MoGaAs (I4mm), +0.8% biaxial strain in the (110) plane by LDA → electronic density of states near the Fermi level (within about 0.2 eV) 0.239 states/eV per atom, Fermi-surface average of vF 3.645 10⁵ m/s, strain energy 2.474 meV atom⁻¹, direction-averaged in-plane stress σip (positive for tension) 3.224 GPa